DFT results

monoclinic MgZn2Hg3Se4Te2 (Cm) by sX-LDA (remark: doubtful: it includes the strain energy of another functional's geometry) -> excess enthalpy over a mechanical mixture of P31m MgZn5Se4Te2 and P31m MgHg5Se4Te2 -2.469 meV per atom
MgZnHg4Se4Te2 (Cm) by DFT-HSE06 (remark: doubtful: it includes the strain energy of another functional's geometry) -> excess enthalpy over a mechanical mixture of P31m MgZn5Se4Te2 and P31m MgHg5Se4Te2 -0.930 meV per atom
monoclinic MgZn4HgSe4Te2 (Cm) by sX-LDA (remark: doubtful: it includes the strain energy of another functional's geometry) -> excess enthalpy over a mechanical mixture of P31m MgZn5Se4Te2 and P31m MgHg5Se4Te2 5.584 meV per atom